{"compound": "LiCuO", "space_group": "I4/mmm", "method": "AMSET without the carriers' screening of phonons (r2SCAN's bands fitted to HSE06's, with spin-orbit coupling)", "mobility of holes at 300 K by AMSET [cm²/(V s)]": 27, "peak power factor with holes at 300 K by AMSET [μW/(cm K²)]": 3.4, "Seebeck coefficient with 10¹⁹ holes per cm³ at 300 K by AMSET [μV/K]": 369, "peak figure of merit with holes at 300 K for an assumed lattice": 0.10, "mobility of holes at 300 K by AMSET along the second-best axis [cm²/(V s)]": 31, "rate at which polar phonons scatter holes in the pure crystal at 300 K [per ps]": 27.5}
{"compound": "Sc2GeTe4", "space_group": "C2/m", "method": "AMSET without the carriers' screening of phonons (r2SCAN's bands fitted to HSE06's, with spin-orbit coupling)", "mobility of holes at 300 K by AMSET [cm²/(V s)]": 41, "peak power factor with holes at 300 K by AMSET [μW/(cm K²)]": 6.1, "Seebeck coefficient with 10¹⁹ holes per cm³ at 300 K by AMSET [μV/K]": 247, "peak figure of merit with holes at 300 K for an assumed lattice": 0.14, "mobility of holes at 300 K by AMSET along the second-best axis [cm²/(V s)]": 29, "rate at which polar phonons scatter holes in the pure crystal at 300 K [per ps]": 79.8}
{"compound": "MgSnP2", "space_group": "I-42d, #122", "method": "AMSET without the carriers' screening of phonons (r2SCAN's bands fitted to HSE06's, with spin-orbit coupling)", "mobility of holes at 300 K by AMSET [cm²/(V s)]": 111, "peak power factor with holes at 300 K by AMSET [μW/(cm K²)]": 14.1, "Seebeck coefficient with 10¹⁹ holes per cm³ at 300 K by AMSET [μV/K]": 280, "peak figure of merit with holes at 300 K for an assumed lattice": 0.25, "mobility of holes at 300 K by AMSET along the second-best axis [cm²/(V s)]": 94, "rate at which polar phonons scatter holes in the pure crystal at 300 K [per ps]": 23.4}
{"compound": "AcAs", "space_group": "Fm-3m, #225", "system": "temperature: 300, bands: hse06, carriers: holes, doping: 19", "method": "AMSET without the carriers' screening of phonons (r2SCAN's bands fitted to HSE06's, with spin-orbit coupling)", "mobility of holes at 300 K by AMSET [cm²/(V s)]": 94, "mobility of holes at 300 K by AMSET along the second-best axis [cm²/(V s)]": 94, "share of polar phonons in the pure crystal's scattering of holes at 300 K [%]": 98, "rate at which polar phonons scatter holes in the pure crystal at 300 K [per ps]": 60.5, "mobility with 10¹⁹ holes per cm³ at 300 K by AMSET [cm²/(V s)]": 80, "conductivity with 10¹⁹ holes per cm³ at 300 K by AMSET [S/cm]": 127}
{"compound": "Bi2OS2", "space_group": "P4/nmm, #129", "method": "AMSET without the carriers' screening of phonons (r2SCAN's bands fitted to HSE06's, with spin-orbit coupling)", "mobility of holes at 300 K by AMSET [cm²/(V s)]": 124, "peak power factor with holes at 300 K by AMSET [μW/(cm K²)]": 15.6, "Seebeck coefficient with 10¹⁹ holes per cm³ at 300 K by AMSET [μV/K]": 261, "peak figure of merit with holes at 300 K for an assumed lattice": 0.37, "mobility of holes at 300 K by AMSET along the second-best axis [cm²/(V s)]": 186, "rate at which polar phonons scatter holes in the pure crystal at 300 K [per ps]": 63.7}
{"compound": "ordered HgGe0.5Si0.5P2", "space_group": "I-4, #82", "method": "AMSET without the carriers' screening of phonons (r2SCAN's bands fitted to HSE06's, with spin-orbit coupling)", "mobility of holes at 300 K by AMSET [cm²/(V s)]": 194, "peak power factor with holes at 300 K by AMSET [μW/(cm K²)]": 15.5, "Seebeck coefficient with 10¹⁹ holes per cm³ at 300 K by AMSET [μV/K]": 214, "peak figure of merit with holes at 300 K for an assumed lattice": 0.25, "mobility of holes at 300 K by AMSET along the second-best axis [cm²/(V s)]": 132, "rate at which polar phonons scatter holes in the pure crystal at 300 K [per ps]": 23.7}
{"compound": "chalcopyrite magnesium germanium arsenide", "method": "AMSET without the carriers' screening of phonons (r2SCAN's bands fitted to HSE06's, with spin-orbit coupling)", "mobility of holes at 300 K by AMSET [cm²/(V s)]": 416, "peak power factor with holes at 300 K by AMSET [μW/(cm K²)]": 9.7, "Seebeck coefficient with 10¹⁹ holes per cm³ at 300 K by AMSET [μV/K]": 182, "peak figure of merit with holes at 300 K for an assumed lattice": 0.18, "mobility of holes at 300 K by AMSET along the second-best axis [cm²/(V s)]": 262, "rate at which polar phonons scatter holes in the pure crystal at 300 K [per ps]": 11.6}
{"compound": "BeSnP2", "space_group": "I-42d, #122", "system": "temperature: 300, carriers: holes, doping: 19", "method": "AMSET in r2SCAN with spin-orbit coupling", "mobility of holes at 300 K by AMSET [cm²/(V s)]": 275, "Seebeck coefficient with 10¹⁹ holes per cm³ at 300 K by AMSET [μV/K]": 281, "peak power factor with holes at 300 K by AMSET [μW/(cm K²)]": 32.5}